Computed values

PBEsol run on IrRhP2S2 (P21) finished: ε_s = 19.2
r²SCAN run on LiIrTe2 (R-3m, #166) (remark: doubtful: two programs disagree under PBEsol) finished: ε_s = 62.0
r2SCAN+D3(BJ) run on Mg2SeTe (P3m1, #156) finished: ε_s = 7.1
PBEsol run on TiSi2C3 (P63mc) finished: ε_s = 16.9
r²SCAN run on Na2ThP2 (P-3m1, #164) finished: ε_s = 20.2
r2SCAN+D3(BJ)-ATM run on Ca2NI (P63/mmc), +2% biaxial strain in the (10-10) plane finished: ε_s = 14.2
r2SCAN+D3(BJ)-ATM run on K2ScF5 (P4/mmm) finished: ε_s = 10.7
PBEsol run on YTlSe2 (P63/mmc, #194) finished: ε_s = 21.9
PBEsol run on BaCa2SeO6 (R-3, #148) finished: ε_s = 14.1
PBEsol run on Rb2PbZnF6 (Fm-3m, #225) finished: ε_s = 17.9
PBEsol run on LaYTl2S4 (P2/m, #10), +2.4% biaxial strain in the (001) plane finished: ε_s = 25.3
r²SCAN run on B2 potassium hydride, +2.4% biaxial strain in the (001) plane finished: ε_s = 11.7